{"compound": "Rh3Cr", "system": "slab cut parallel to the (100) plane, ca. 8 Å thick", "method": "MS1", "remark": "doubtful", "work function Φ [eV]": 4.8}
{"compound": "Al6Cu3Ni2Pt", "space_group": "P4mm, tetragonal", "system": "neutral vacant Al site (site 1 of 6), 48-atom supercell, referenced to the pure elements", "method": "MACE-MPA-0 (machine-learned potential)", "E_f [eV]": 1.5}
{"compound": "CuNaKS2", "space_group": "Cmc2_1, orthorhombic", "method": "DFT-r2SCAN", "formation energy [eV atom⁻¹]": -0.9}
{"compound": "TiBa2Se4", "space_group": "P2_1/m, monoclinic", "system": "neutral vacant Se site (site 2 of 3), 28-atom supercell, referenced to the pure elements", "method": "DFT-HSE06", "remark": "doubtful: it includes the strain energy of another functional's geometry", "E_f [eV]": 3.7}
{"compound": "CsOsNO3", "space_group": "Pnma", "system": "(010) surface, 7.3 Å film", "method": "DFT-r2SCAN", "E_vac − E_VBM [eV]": 7.3}
{"compound": "Li2PbO3", "system": "(010) film, about 14 Å thick, with Cr for the outermost Pb", "method": "DFT-r2SCAN", "E_vac − E_VBM [eV]": 6.6}
{"compound": "AgPd4Ca5(101) surface", "space_group": "P4/mmm, tetragonal", "system": "3.4 Å thin film", "method": "r2SCAN+SOC", "remark": "doubtful: it includes the strain energy of another functional's geometry", "surface formation energy [J m-2]": 1.0}
{"compound": "Cu2NiPd(11-20) surface", "space_group": "R-3m, rhombohedral", "system": "5.2 Å thin film", "method": "AM05", "remark": "doubtful: it includes the strain energy of another functional's geometry", "surface formation energy [J m-2]": 2.3}
{"compound": "LaPd2Rh2Hg", "space_group": "Imm2", "method": "DFT-r2SCAN", "average volume per atom [A^3/atom]": 18}
{"compound": "NbRh3", "space_group": "Pm-3m", "system": "(111) surface, 4.4 Å film", "method": "DFT-r2SCAN", "N(E) within ~0.2 eV of EF [states/eV per atom]": 1.054}
{"compound": "Rh8Ir", "space_group": "I4/mmm, tetragonal", "method": "r2SCAN+D3(BJ)+SOC", "remark": "doubtful: it includes the strain energy of another functional's geometry", "formation energy [eV atom⁻¹]": 0.0}
{"compound": "Sn6Ni4Y", "space_group": "I-42m, tetragonal", "method": "DFT-PBEsol", "N(E) within ~0.4 eV of EF [states/eV per atom]": 0.555}
{"compound": "GaBiO3(001) surface", "space_group": "P2_1/c, monoclinic", "system": "3.8 Å thin film", "method": "DFT-PBEsol", "theoretical smallest direct gap [eV]": 3.350}
{"compound": "Zn6MgTe7", "space_group": "R3m, rhombohedral", "system": "Al at the Zn position (site 5 of 6), 1 out of 18", "method": "vdW-DF-cx", "theoretical largest energy gap near the Fermi level [eV]": 1.032, "theoretical energy of the lowest unoccupied state relative to the highest occupied state [eV]": 0.000}
{"compound": "Zr3Sc5Pb8", "space_group": "Cm", "method": "optB86b-vdW", "remark": "doubtful: it includes the strain energy of another functional's geometry", "E_mix (ref. ScPb and ZrPb, both Pnma) [meV atom⁻¹]": -2.003}
{"compound": "Na3HClF", "space_group": "C2/m", "method": "SevenNet-l3i5 (machine-learned potential)", "Debye temperature derived from elastic moduli [K]": 346.4}